Simulation summary

GeSi2N4 (P21/m, monoclinic) | HSE06@PBE | theoretical E_g^dir 5.133 eV